Computed values

When Ti2SnGeO8 (Cmmm) (on the lattice of Hf2SnGeO8) is calculated with PBEsol, the calculated band gap is 1.14 eV. When monoclinic Mg3Zn2O5 (C2/m, No. 12) is calculated with r2SCAN, the frequency of the lowest Γ-point optical mode (negative values denote imaginary frequencies) is 139.2 cm⁻¹, the lattice thermal conductivity at 300 K, averaged over x, y and z is 11.53 W/m·K and the mean κ_lat of the monoisotopic crystal at T = 300 K is 11.73 W/m·K. We ran r2SCAN on monoclinic Ta2VN3 (Cm, No. 8) and found that its electronic density of states near the Fermi level (within about 0.2 eV) is 0.060 states/eV per atom. We ran HSE06 on tetragonal TiPd2Zn3 (P4mm, No. 99) and found that its net magnetization is 0.17 μB per atom. We ran PET-OMAD-S (machine-learned potential) on trigonal InAl3SbAs3 (P3m1, No. 156) and found that its elastic stiffness coefficient c44 is 25.19 GPa, its isotropic Poisson ratio (VRH) is 0.286, its HV (empirical estimate) is 4.436 GPa, its longitudinal wave velocity of the polycrystalline aggregate is 4.732 km s⁻¹, its polycrystalline transverse sound velocity is 2.590 km s⁻¹ and its Debye temperature ΘD from the average sound velocity is 291.3 K. We ran PBEsol on tetragonal Ag2UO4 (I4/mmm, No. 139) and found that its atomic volume is 15.0 Å^3/atom. When cubic MgMo2O4 (Fd-3m, No. 227) (P = 12 GPa) is calculated with HSE06, the calculated band gap is 0.00 eV. We ran SevenNet-0 (machine-learned potential) on Pb4SiGe3 (P3m1) (-2.25% biaxial strain in the (10-10) plane, other dimensions held) (remark: without LO-TO splitting) and found that its highest-frequency Γ mode without LO–TO splitting is 297 cm⁻¹. We ran PBEsol on HfCuIn (P63mc) and found that its bulk modulus is 118 GPa. When CaCoAgGe2 (F222) is calculated with PBEsol, the calculated band gap is 0.00 eV. We ran LDA on tetragonal In2NAs (P-4m2, No. 115) and found that its atomic volume is 20.3 Å^3/atom. We ran SG4 on YMg2SbO6 (R3) (remark: doubtful) and found that its harmonic mean of the directional hole effective masses is 3.515 m0. We ran MACE-MPA-0 (machine-learned potential) on orthorhombic Ag8CuNi (Cmmm, No. 65) and found that its atomic volume is 16.7 Å^3/atom. We ran LDA on hexagonal TaB4 (P6_3/mmc, No. 194) and found that its atomic volume is 8.4 Å^3/atom. We ran HSE06 on Na2YBiSe4 (P2/m) (on the lattice of Na2AcBiSe4) (remark: without LO-TO splitting) and found that its highest-frequency Γ mode without LO–TO splitting is 185 cm⁻¹. We ran HSE06 on monoclinic Cu2AgSbTe4 (C2/m, No. 12) and found that its atomic volume is 25.6 Å^3/atom. When CaC2-type BaO2 (uniaxial strain ε = -1% along [100]) is calculated with HSE06, the calculated lowest direct bandgap is 3.902 eV. When tetragonal LaYRu2Si2 (P4mm, No. 99) is calculated with PET-OMat-S (machine-learned potential) (remark: without LO-TO splitting), the highest-frequency Γ mode without LO–TO splitting is 340 cm⁻¹. When tetragonal LaTi2Ni (P4/mmm, No. 123) is calculated with PET-OMat-S (machine-learned potential), the elastic stiffness coefficient c44 is 30.48 GPa, the isotropic Poisson ratio (VRH) is 0.288, the longitudinal wave velocity of the polycrystalline aggregate is 4.270 km s⁻¹, the polycrystalline transverse sound velocity is 2.331 km s⁻¹ and the Debye temperature ΘD from the average sound velocity is 289.9 K. When CoN (F-43m) (-1.5% uniaxial strain along [110]) is calculated with PET-OMAD-S (machine-learned potential), the frequency of the lowest Γ-point optical mode (negative values denote imaginary frequencies) is 619.2 cm⁻¹. When monoclinic HgPSeS2 (C2/m, No. 12) is calculated with rVV10, the atomic volume is 24.6 Å^3/atom. We ran PET-OMat-S (machine-learned potential) on InAl2P2N (I-4m2) and found that its frequency of the lowest Γ-point optical mode (negative values denote imaginary frequencies) is 81.42 cm⁻¹. We ran LDA on monoclinic Ba2Rh2Si3Ge3 (C2, No. 5) (remark: doubtful: it includes the strain energy of another functional's geometry) and found that its BaRhGe3–BaRhSi3 mixing energy (I4mm endmembers as reference) is -4.004 meV per atom. When monoclinic Sr2Ag3In (Cm, No. 8) is calculated with r2SCAN, the heat of formation is -0.35 eV/atom.